Computed values

HSE gives Ni substituting for C (2-fold site) in Mg2C3 (space group Pnnm) (1 in 24) a substitution energy of 3.83 eV.

HSE gives a (010) slab of orthorhombic NiScGe (space group Pnma) (slab thickness = 4.0 Å) (remark: doubtful: this k-mesh is coarse for a metal) a valence band maximum below the vacuum level of 4.22 eV.

MVS predicts that a (111) slab of cubic Tl3Yb (space group Pm-3m) (slab thickness = 10.9 Å) has a WF of 3.69 eV.

HSE predicts that orthorhombic Ga2BAs2Sb (space group Imm2) has a cell length a of 3.895 Å, a lattice constant b of 11.63 Å, a unit-cell edge length c of 5.593 Å, a mass density of 5.532 g/cc, an average distance from each atom to its closest neighbor of 2.246 Å and a minimum nearest-neighbour distance of 2.084 Å.

PBEsol+D3 predicts that tetragonal AlAgO2 (space group I-42d) has a formation energy per atom of -1.95 eV per atom.

BEEF-vdW gives a (010) slab of monoclinic CuPbF4 (space group C2/m) (slab thickness = 11.5 Å) (remark: doubtful: the cells may differ in a second way, such as a distortion that only some of them made, so their differences needn't come from the stated change) a valence band maximum below the vacuum level of 7.46 eV.

GGA-PBEsol predicts that a Ga substitutional on Hg (GaHg) (site 1 of 2) in tetragonal ordered HgGe0.5Si0.5As2 (space group I-4) (1 out of 8) (remark: doubtful) has a substitution energy of -0.26 eV.

r²SCAN predicts that Li substituting for Mg in MgLaAu4Zn2 (space group R-3m) (1 in 4) has a cell length a of 4.467 Å, a unit-cell edge length c of 26.84 Å, an average nearest-neighbor distance at the 8-coordinate dopant site of 2.695 Å and a relative variation of the volume per atom of -0.980 %.

GGA-PBEsol gives a Br substitutional on Te (BrTe) in orthorhombic Ni2Y5Te (space group Fmmm) (1 out of 4) a density of states within about 0.4 eV of the Fermi energy of 1.008 states/eV per atom.

r²SCAN+D4 predicts that a sheet of Sb3AsSe6 (space group P21/m) (1 layer) has a CBM depth below vacuum of 4.30 eV.

GGA-PBEsol predicts that a (111) slab of cubic HfCs2Br6 (slab thickness = 6.2 Å) has a specific surface energy of 0.06 J/m^2.

PET-OMAD-S (machine-learned potential) predicts that a (100) slab of tetragonal Hg2CuBS4 (space group I-4) (slab thickness = 8.2 Å) has a specific surface energy of 0.68 J/m^2.

r²SCAN predicts that a Ga substitutional on Pt (GaPt) in L12 Pt3Cr (1 out of 24) has a density of states within about 0.4 eV of the Fermi energy of 0.966 states/eV per atom, a degree of spin polarisation around EF of 55.63 %, a cell spin magnetic moment of 24.13 μB and a maximum spin magnetic moment on a single atom of 3.244 μB.

HSE predicts that trigonal Al6CoGe2 (space group P31m) has a density of states within about 0.4 eV of the Fermi energy of 0.217 states/eV per atom.

r²SCAN+D3(BJ) predicts that a Cl substitutional on S (ClS) (site 3 of 4) in orthorhombic ReMoNb2S8 (space group Imm2) (1 out of 16) has a cell length a of 3.274 Å, a lattice constant b of 24.15 Å, a unit-cell edge length c of 5.613 Å, an average nearest-neighbor distance at the 3-coordinate dopant site of 2.544 Å and a relative variation of the volume per atom of 0.344 %.

GGA-PBEsol gives neutral Ti on the In site (TiIn) in tetragonal InAu2Ti3 (space group P4/mmm) (supercell of 24 atoms) a density of states within about 0.4 eV of the Fermi energy of 1.232 states/eV per atom, a degree of spin polarisation around EF of 0.46 % and a maximum spin magnetic moment on a single atom of 0.309 μB.

HSE gives cubic ordered Ta0.75Nb0.25Mo (space group Im-3m) a volume per atom of 16.5 Å3/atom.

LDA+U gives the (11-20) surface of CuAlF6 (space group R-3) (4.8 Å film) a maximum spin magnetic moment on a single atom of 0.001 μB.

GGA-PBEsol predicts that the (101) surface of Mn2B (space group I4/mcm) (4.7 Å film) (remark: doubtful) has a density of states within about 0.2 eV of the Fermi energy of 0.739 states/eV per atom, a degree of spin polarisation around EF of -6.29 % and a maximum spin magnetic moment on a single atom of 2.696 μB.

r²SCAN predicts that a neutral Mo vacancy in Zr2MoCu (space group Fm-3m) (32-atom cell) has an average outward displacement of the defect's nearest neighbors of -0.056 Å and a largest displacement of a host atom of 0.063 Å.

PET-MAD-S 1.6 (machine-learned potential) predicts that a Zr substitutional on Hf (ZrHf) in rhombohedral Pd4HfSc3 (space group R-3m) (1 out of 4) has a substitution energy of 0.08 eV.

GGA-PBEsol gives a Cu substitutional on Zn (CuZn) in triclinic In2ZnS2Se2 (space group P1) (1 out of 5) (remark: doubtful: the moment doesn't fit the electron count, so bands are partly filled on this k-mesh) a cell spin magnetic moment of 0.561 μB and a maximum spin magnetic moment on a single atom of 0.157 μB.

PBEsol+DMFT gives Ru substituting for Ni in O1-NiO2 (space group P-3m1) (1 in 9) a highest long-lived on-site d-electron moment in the paramagnetic (PM) phase of 1.914 μB and a highest instantaneous on-site magnetic moment of the d electrons of 2.389 μB.

LDA gives a two-dimensional (2D) nanosheet of monoclinic SnHfS2Te2 (space group P2/m) (2-layer stack) (remark: doubtful) a WF of 5.64 eV.